- zinc and silicon co-doped zinc blende Al0.67Sc0.33N, 8.33 at.% Zn and 8.33 at.% Si on the cation sublattice, zero pressure, one Al24Sc16Si4Zn4N48 SQS: r2SCAN+rVV10 Si effective coordination number 3.9, mean bond distance of Si to its bonded neighbours 1.777 angstrom, N effective coordination number 3.6, mean bond distance of N to its bonded neighbours 1.932 angstrom